First-principles data

Formula & Symmetry & Functional & Result \\
\hline
lanthanum ruthenium silicide (LaRu$_{2}$Si$_{2}$) & No. 139 & r²SCAN & volume 17.9 Å³/atom \\
In$_{2}$Si$_{2}$O$_{7}$ & No. 14 & Boltzmann equation in r²SCAN & share of the lattice thermal conductivity that is tunnelling between modes in r2SCAN at 300 K 4.26 %; ratio of the best direction's lattice thermal conductivity to the worst's at 300 K by the Boltzmann equation in r2SCAN 1.33; lattice thermal conductivity in its worst direction at 300 K by the Boltzmann equation in r2SCAN 6.08 W/(m K); mean width of the phonons, as a share of their frequency, in r2SCAN at 300 K 1.6 %; mean lattice thermal conductivity at 300 K by the Boltzmann equation in r2SCAN 6.82 W/(m K) \\